## a-SiO2 with an OH site density of 4.1 sites/nm², tetrakis(dimethylamido)zirconium adsorbed on a full inhibitor layer of (dimethylamino)trimethylsilane (bound by SiMe3(NMe2) + H* → SiC3H9* + C2H7N; 2.8 per nm²), less one molecule per cell,, 1.45 nm² surface unit cell
r2SCAN+rVV10 results
remark: not checked against measurements; one patch of a glass that a learned potential made; the slab has a lower form
molecular adsorption energy (negative if bound): -0.77 eV